DFT results

When AsSeY2 (Pmmn) (lattice parameters set to La2AsSe values) is calculated with PBEsol, the mean nearest-neighbour (NN) spacing is 2.954 angstrom and the average Y-site bond length (6 nearest neighbors) is 3.037 angstrom.
We ran HSE06 on the Mg-Ti-Ir-Ga compound MgTiIrGa (F-43m) (uniaxial strain ∥ [111]: +2%, transverse dimensions constant) and found that its mean nearest-neighbour (NN) spacing is 2.683 angstrom, its minimum distance from Ti to its nearest neighbors is 2.679 angstrom and its largest Ti–ligand distance in the first coordination shell is 2.757 angstrom.
We ran HSE06 on scandium gallium oxide (Sc3GaO6) (P-3m1) (lattice parameters set to Sc3InO6 values) and found that its mean nearest-neighbour (NN) spacing is 2.083 angstrom and its average Ga-site bond length (6 nearest neighbors) is 2.173 angstrom.
When scandium indium gallium nitride (Sc3In2GaN6) (P3m1) (under +3.38% shear between [1-100] and [0001]) is calculated with r2SCAN, the mean nearest-neighbour (NN) spacing is 2.071 angstrom, the minimum distance from In to its nearest neighbors is 2.136 angstrom and the largest In–ligand distance in the first coordination shell is 2.188 angstrom.
We ran r2SCAN+D3(BJ) on 3R-TaSe2 (R3m) (+3% shear strain between [1-100] and [11-20]) and found that its mean nearest-neighbour (NN) spacing is 2.579 angstrom, its minimum distance from Se to its nearest neighbors is 2.577 angstrom and its largest Se–ligand distance in the first coordination shell is 2.604 angstrom.
When cadmium scandium nitride (CdSc3N) (Pm-3m) (lattice parameters set to MgSc3N values) is calculated with r2SCAN, the mean nearest-neighbour (NN) spacing is 2.443 angstrom and the average Cd-site bond length (12 nearest neighbors) is 3.191 angstrom.
When AlAsGa3N3 (Pm) (lattice parameters set to In3AlN3As values) is calculated with PBEsol, the mean nearest-neighbour (NN) spacing is 2.027 angstrom and the mean distance between the Ga site and its first-shell neighbors is 2.006 angstrom.
We ran r2SCAN on the Cu-Ni-Pt compound Cu2NiPt (P4/mmm) (lattice parameters set to Cu2NiCo values) and found that its mean nearest-neighbour (NN) spacing is 2.452 angstrom and its average Pt-site bond length (12 nearest neighbors) is 2.518 angstrom.
When wurtz-stannite CdCu2S4Si (uniaxial strain ∥ [010]: +1.5%, transverse dimensions constant) is calculated with r2SCAN, the mean nearest-neighbour (NN) spacing is 2.239 angstrom, the minimum distance from Cu to its nearest neighbors is 2.303 angstrom and the largest Cu–ligand distance in the first coordination shell is 2.336 angstrom.
We ran HSE06 on ordered Al0.25Ga0.75P (P3m1) (under +5.4% shear between [0001] and [1-100]) and found that its mean nearest-neighbour (NN) spacing is 2.355 angstrom, its minimum distance from Ga to its nearest neighbors is 2.352 angstrom and its largest Ga–ligand distance in the first coordination shell is 2.382 angstrom.
When copper metavanadate (P-1) (uniaxial strain ∥ [001]: +1%, transverse dimensions constant) is calculated with HSE06, the mean nearest-neighbour (NN) spacing is 1.720 angstrom, the minimum distance from V to its nearest neighbors is 1.629 angstrom and the largest V–ligand distance in the first coordination shell is 1.983 angstrom.
When zirconium molybdenum nickel silicide (ZrMoNiSi3) (Amm2) (lattice parameters set to ZrHfNiSi3 values) is calculated with r2SCAN, the mean nearest-neighbour (NN) spacing is 2.527 angstrom and the average Mo-site bond length (10 nearest neighbors) is 2.644 angstrom.
We ran r2SCAN on barium sulphide (R3m) (lattice parameters set to SrS values) and found that its mean nearest-neighbour (NN) spacing is 3.026 angstrom and its average Ba-site bond length (6 nearest neighbors) is 3.033 angstrom.
When GeSbSe3 (R-3) (uniaxial strain ∥ [1-100]: +1%, transverse dimensions constant) is calculated with r2SCAN+D3(BJ), the mean nearest-neighbour (NN) spacing is 2.480 angstrom, the minimum distance from Ge to its nearest neighbors is 2.374 angstrom and the largest Ge–ligand distance in the first coordination shell is 2.375 angstrom.
When palladium cadmium selenide (Pd5CdSe) (P4/mmm) (lattice parameters set to Pd5InSe values) is calculated with r2SCAN, the mean nearest-neighbour (NN) spacing is 2.627 angstrom and the average Cd-site bond length (12 nearest neighbors) is 2.852 angstrom.
We ran r2SCAN on the Ta-Be-Co compound Ta2BeCo3 (R-3m) (lattice parameters set to Ta2BeNb3 values) and found that its mean nearest-neighbour (NN) spacing is 2.755 angstrom and its average Co-site bond length (6 nearest neighbors) is 2.615 angstrom.
We ran r2SCAN on gold mercury indium telluride (AuHg2InTe4) (I-42m) (lattice parameters set to AgHg2InTe4 values) and found that its mean nearest-neighbour (NN) spacing is 2.788 angstrom and its average Au-site bond length (4 nearest neighbors) is 2.749 angstrom.
When ordered Hf0.5Zr1.5Zn (P4mm) (lattice parameters set to HfZr3Au2 values) is calculated with r2SCAN, the mean nearest-neighbour (NN) spacing is 2.954 angstrom and the average Zn-site bond length (12 nearest neighbors) is 3.066 angstrom.
When lead(IV) oxide (I4/m) (uniaxial strain ∥ [110]: -4.5%, transverse dimensions constant) is calculated with HSE06, the mean nearest-neighbour (NN) spacing is 2.127 angstrom, the minimum distance from Pb to its nearest neighbors is 2.104 angstrom and the largest Pb–ligand distance in the first coordination shell is 2.186 angstrom.
We ran r2SCAN on GeSiC2 (R3m) (+1% uniaxial strain along [0001], other dimensions held) and found that its mean nearest-neighbour (NN) spacing is 1.779 angstrom, its minimum distance from Ge to its nearest neighbors is 1.971 angstrom and its largest Ge–ligand distance in the first coordination shell is 1.971 angstrom.
When BaHMgP (P6_3mc) (-3% biaxial strain parallel to (0001), zero out-of-plane strain) is calculated with r2SCAN, the mean nearest-neighbour (NN) spacing is 2.233 angstrom, the minimum distance from H to its nearest neighbors is 1.881 angstrom and the largest H–ligand distance in the first coordination shell is 1.881 angstrom.
We ran r2SCAN on ordered Sc0.5Ga0.5N (P3m1) (uniaxial strain ∥ [1-100]: -4.5%, transverse dimensions constant) and found that its mean nearest-neighbour (NN) spacing is 1.958 angstrom, its minimum distance from Ga to its nearest neighbors is 1.926 angstrom and its largest Ga–ligand distance in the first coordination shell is 1.992 angstrom.
We ran r2SCAN on Ag3Pt5 (Amm2) (on the lattice of Ag3Au5) and found that its mean nearest-neighbour (NN) spacing is 2.785 angstrom and its average Pt-site bond length (12 nearest neighbors) is 2.912 angstrom.
We ran r2SCAN on AsFMgO4Sr (C2/c) (lattice parameters set to CaMgAsO4F values) and found that its mean nearest-neighbour (NN) spacing is 1.818 angstrom and its average Sr-site bond length (7 nearest neighbors) is 2.513 angstrom.
When rubidium chloride (RbCl2) (C2/m) (lattice parameters set to CsCl2 values) is calculated with PBEsol, the mean nearest-neighbour (NN) spacing is 2.681 angstrom and the average Rb-site bond length (9 nearest neighbors) is 3.615 angstrom.
When the Rh-Zn compound Rh5Zn (P4/mmm) (+2.4% biaxial strain parallel to (001), zero out-of-plane strain) is calculated with r2SCAN, the mean nearest-neighbour (NN) spacing is 2.697 angstrom, the minimum distance from Rh to its nearest neighbors is 2.688 angstrom and the largest Rh–ligand distance in the first coordination shell is 2.770 angstrom.
We ran r2SCAN on PbSeSn3Te3 (Amm2) (remark: doubtful: the cells may differ in a second way, such as a distortion that only some of them made, so their differences needn't come from the stated change) and found that its mean nearest-neighbour (NN) spacing is 3.013 angstrom.
We ran r2SCAN on the Pd-Zn-Al compound Pd2ZnAl (P4/mmm) (lattice parameters set to Pd2AuAl values) and found that its mean nearest-neighbour (NN) spacing is 2.691 angstrom and its average Zn-site bond length (12 nearest neighbors) is 2.830 angstrom.
When AsGa2InSb2 (P3m1) (-3.6% biaxial strain parallel to (0001), zero out-of-plane strain) is calculated with r2SCAN, the mean nearest-neighbour (NN) spacing is 2.565 angstrom, the minimum distance from As to its nearest neighbors is 2.516 angstrom and the largest As–ligand distance in the first coordination shell is 2.599 angstrom.
We ran PBEsol on ordered Ga0.5Al0.5N (R3m) (+3.6% biaxial strain parallel to (0001), zero out-of-plane strain) and found that its mean nearest-neighbour (NN) spacing is 1.943 angstrom, its minimum distance from Ga to its nearest neighbors is 1.968 angstrom and its largest Ga–ligand distance in the first coordination shell is 1.988 angstrom.
When the La-Cd-In compound La6Cd3In (Pmm2) (lattice parameters set to La6Tl3In values) is calculated with PBEsol, the mean nearest-neighbour (NN) spacing is 3.112 angstrom and the average Cd-site bond length (9 nearest neighbors) is 3.326 angstrom.
We ran HSE06 on GaAl2BAs4 (P3m1) (on the lattice of GaAl2BP4) and found that its mean nearest-neighbour (NN) spacing is 2.229 angstrom and its mean distance between the As site and its first-shell neighbors is 2.276 angstrom.